Computed values

When K on Ga's site in beta-Ga2O3 (C2/m) (on the 4i site with 6 O neighbours at a mean 2.00 Å) is calculated with DD-RSH-CAM, the nearest-neighbour K–O distance, charge state 0 is 2.28 Å, the K displacement from the ideal lattice site, charge state 0 is 0.15 Å, the nearest-neighbour K–O distance, charge state -1 is 2.29 Å, the K displacement from the ideal lattice site, charge state -1 is 0.28 Å, the nearest-neighbour K–O distance, charge state -2 is 2.29 Å and the K displacement from the ideal lattice site, charge state -2 is 0.21 Å.